Calculations on beryllium titanium boride (BeTiB) (P-6m2, hexagonal) with LDA yield an electronic DOS in a window of about ±0.4 eV centered on the Fermi energy of 0.436 states/eV per atom.

With LDA, we obtain for cubic WC an electronic DOS in a window of about ±0.4 eV centered on the Fermi energy of 0.513 states/eV per atom.

With LDA, we obtain for Cu substituting for Ni (site 6 of 6) in Ti2TaNi6Pt3 (Pmm2) (16.7% Cu) an electronic DOS in a window of about ±0.4 eV centered on the Fermi energy of 0.797 states/eV per atom.

With r²SCAN, we obtain for intermetallic PdCo₅ (P-6m2, hexagonal) an electronic DOS in a window of about ±0.4 eV centered on the Fermi energy of 0.828 states/eV per atom, a spin polarization around the Fermi energy of -67.21 % and a largest single-site spin moment (m_max) of 1.934 μB.

Calculations on Hf_Ti (site 1 of 2) in intermetallic Ti₂TaNbRu₄ (P4/mmm, tetragonal) (12.5% Hf) with GGA-PBE yield an electronic DOS in a window of about ±0.4 eV centered on the Fermi energy of 0.812 states/eV per atom.

With rev-vdW-DF2, we obtain for V_S⁰ (site 1 of 4) in molybdenum tin sulfide (Mo₃SnS₈) (P-6m2, hexagonal) (36-atom cell) an electronic DOS in a window of about ±0.4 eV centered on the Fermi energy of 0.181 states/eV per atom.

Calculations on BeGeAsP (Pm, monoclinic) with r²SCAN yield an electronic DOS in a window of about ±0.4 eV centered on the Fermi energy of 0.042 states/eV per atom.

With SCAN, we obtain for Cu_Pd in pyrite-type PdSe₂ (25% Cu) an electronic DOS in a window of about ±0.4 eV centered on the Fermi energy of 0.555 states/eV per atom.

Calculations on tungsten tin sulfide (WSn₃S₈) (R-3m, rhombohedral) with GGA-PBE yield an electronic DOS in a window of about ±0.4 eV centered on the Fermi energy of 0.398 states/eV per atom.

Calculations on WTaSe₂Te₂ (P3m1, trigonal) (under +2% of biaxial strain in the (0001) plane) with r2SCAN+rVV10 yield an electronic DOS in a window of about ±0.4 eV centered on the Fermi energy of 0.388 states/eV per atom.

Calculations on Bi_Se (next to 3 Mo) in niobium molybdenum selenide (NbMoSe₄) (P-6m2, hexagonal) (25% Bi) with r2SCAN+rVV10 yield an electronic DOS in a window of about ±0.4 eV centered on the Fermi energy of 0.675 states/eV per atom.

With r2SCAN+D3(BJ), we obtain for Bi_Te in ZrHfSe₃Te (P3m1, trigonal) (1 in 4) an electronic DOS in a window of about ±0.4 eV centered on the Fermi energy of 0.219 states/eV per atom.

Calculations on intermetallic Ni₃InBi (P-6m2, hexagonal) with LDA yield an electronic DOS in a window of about ±0.4 eV centered on the Fermi energy of 0.717 states/eV per atom.

Calculations on Sn substituting for Al (site 4 of 5) in Nb2Rh5Cu2Al5 (P4mm) (20% Sn) with GGA-PBEsol (remark: doubtful: the average over energy may be far from the value at the Fermi level itself, and can even change the other way) yield an electronic DOS in a window of about ±0.4 eV centered on the Fermi energy of 0.461 states/eV per atom.

Calculations on Pt_Ni (9-fold site) in intermetallic Ni₂Al₅ (P6₃/mmc, hexagonal) (1 in 8) with r2SCAN+rVV10 yield an electronic DOS in a window of about ±0.4 eV centered on the Fermi energy of 0.317 states/eV per atom.

With LDA, we obtain for intermetallic CaAg (R-3m, rhombohedral) an electronic DOS in a window of about ±0.4 eV centered on the Fermi energy of 0.653 states/eV per atom, a Hill shear modulus of 24.34 GPa, a modulus of elasticity (Hill average) of 63.24 GPa, an elastic constant C11 of 88.84 GPa, an elastic constant C12 of 36.78 GPa and an elastic constant C13 of 31.65 GPa.

With revPBE+D3(BJ), we obtain for AuCuIn2 (P-3m1) an electronic DOS in a window of about ±0.4 eV centered on the Fermi energy of 0.409 states/eV per atom.

With LAK, we obtain for Mn_Fe in intermetallic BaFe₂Al₉ (P6/mmm, hexagonal) (1 in 4) an electronic DOS in a window of about ±0.4 eV centered on the Fermi energy of 0.346 states/eV per atom, a spin polarization around the Fermi energy of -41.13 %, a net magnetic moment of the simulation cell (spin only) of 4.64 μB and a largest single-site spin moment (m_max) of 2.599 μB.

Calculations on B2 IrAl (Pm-3m) with RPBE (remark: doubtful) yield an electronic DOS in a window of about ±0.4 eV centered on the Fermi energy of 0.256 states/eV per atom.

With r²SCAN, we obtain for Rb_Ba in double perovskite MoMnBa₂O₆ (12.5% Rb) an electronic DOS in a window of about ±0.4 eV centered on the Fermi energy of 0.135 states/eV per atom, a net magnetic moment of the simulation cell (spin only) of 19 μB and a largest single-site spin moment (m_max) of 4.297 μB.

With r2SCAN+rVV10, we obtain for Pb₂GeSi₅ (Cmm2, orthorhombic) an electronic DOS in a window of about ±0.4 eV centered on the Fermi energy of 0.068 states/eV per atom.

With GGA-PBEsol, we obtain for a neutral Si vacancy (site 2 of 3) in ZrTi3Si3Ge (Pm) (32-atom cell) an electronic DOS in a window of about ±0.4 eV centered on the Fermi energy of 0.530 states/eV per atom.

With GGA-PBEsol, we obtain for Sc₃B₅As₈ (Pm, monoclinic) an electronic DOS in a window of about ±0.4 eV centered on the Fermi energy of 0.272 states/eV per atom.

Calculations on NbTa₃S₇Se (P3m1, trigonal) with optB88-vdW (remark: doubtful) yield an electronic DOS in a window of about ±0.4 eV centered on the Fermi energy of 0.655 states/eV per atom.

Calculations on Pt2Si (P31m) with GGA-PBEsol yield an electronic DOS in a window of about ±0.4 eV centered on the Fermi energy of 0.194 states/eV per atom.

Calculations on Ti_Mo⁰ (site 1 of 2) in titanium molybdenum rhenium sulfide (TiMo₂ReS₈) (Pmm2, orthorhombic) (24-atom cell) with PBE+D3(BJ) yield an electronic DOS in a window of about ±0.4 eV centered on the Fermi energy of 0.309 states/eV per atom.

With r²SCAN, we obtain for Snᵢ⁰ in tin germanide (SnGe) (P2₁/m, monoclinic) (24-atom cell) an electronic DOS in a window of about ±0.4 eV centered on the Fermi energy of 0.208 states/eV per atom.

With GGA-PBEsol, we obtain for lanthanum indium iodide (La₃In₄I) (I4/mcm, tetragonal) an electronic DOS in a window of about ±0.4 eV centered on the Fermi energy of 0.499 states/eV per atom.

With r²SCAN, we obtain for a neutral B vacancy (next to 2 B, 3 Fe and 4 Ni) in FeNiB2 (Pmn21) (32-atom cell) an electronic DOS in a window of about ±0.4 eV centered on the Fermi energy of 0.505 states/eV per atom, a spin polarization around the Fermi energy of -20.72 %, a net magnetic moment of the simulation cell (spin only) of 9.442 μB and a largest single-site spin moment (m_max) of 1.911 μB.

With r2SCAN+SOC, we obtain for Co_Ir in iridium silver silicide (IrAgSi₂) (Pmn2₁, orthorhombic) (12.5% Co) an electronic DOS in a window of about ±0.4 eV centered on the Fermi energy of 0.341 states/eV per atom.

Calculations on hafnium titanium carbide (Hf₄Ti₄C₅) (C2/m, monoclinic) with revTPSS yield an electronic DOS in a window of about ±0.4 eV centered on the Fermi energy of 0.460 states/eV per atom.

With GGA-PBE, we obtain for W₂GeSi₃ (Amm2, orthorhombic) an electronic DOS in a window of about ±0.4 eV centered on the Fermi energy of 0.159 states/eV per atom.